Calculated properties

With PBE, we obtain for TiSi in Cmmm a unit cell dimension a of 3.657 angstrom, a cell parameter along the b axis of 4.181 angstrom, a lattice parameter c of 3.811 angstrom, a ρ of 4.329 g/cm^3, an average distance from each atom to its closest neighbor of 2.641 angstrom and a shortest Si–neighbor distance in the first coordination shell of 2.641 angstrom. Experimentally, TiSi (Pnma) has a density of 4.32 g/cm³ (X-ray).
Calculations on Sr2TiSnO6 in Fm-3m with PBE yield a unit cell dimension a of 8.054 angstrom, a ρ of 5.566 g/cm^3 and an average distance from each atom to its closest neighbor of 2.151 angstrom.